crystal & symmetry & case & theory & CBM depth below vacuum [eV] \\
\hline
stannite SnMnCu$_{2}$Se$_{4}$(110) & I-42m, No. 121 & terminated by Cu$_{2}$Se$_{1.5}$ (out of Cu$_{2}$Se$_{2}$) over MnSnSe$_{2}$, from the bulk band edges & HSE06 & 5.18 \\